Calculated properties

tetragonal BaMoS$_4$ [I4$_1$/a, no. 88] (-3% uniaxial strain along [001]) was studied in PBEsol, where its calculated minimum direct band gap equals 1.008 eV.